{"compound": "Al (fcc) sigma-9 (221)[1-10] symmetric tilt boundary containing Cd", "system": "solute coverage of one atom per 0.96 nm²", "method": "r2SCAN meta-GGA", "remark": "this method missed its lab check", "ΔE_seg for the most stable segregation site, bulk Al substitutional reference (negative = attractive) [eV]": -0.30}
{"compound": "Sn at the coincidence interface of Al(111) with Al2-terminated α-Al2O3(0001)", "system": "areal solute density 1/0.83 nm⁻², commensurate 3:1 surface cells, θ = 30°, ε(Al2O3) = 2.8%, 2.8%", "method": "GGA-PBEsol", "remark": "not checked against measurements; an idealized interface, with no sites tried inside the Al2O3; the interface's composition is only metastable", "ΔE_seg for the most stable segregation site, bulk Al substitutional reference (negative = attractive) [eV]": -0.23}
{"compound": "Si at the coincidence interface of Al(111) with Ti-terminated TiN(111)", "system": "one solute atom per 0.90 nm², matched at 13:12 surface cells, rotated by 16.1°, TiN strained by -1.7% and -1.7%", "method": "r2SCAN meta-GGA", "remark": "not checked against measurements; an idealized interface, with no sites tried inside the TiN", "ΔE_seg for the most stable segregation site, bulk Al substitutional reference (negative = attractive) [eV]": -0.63}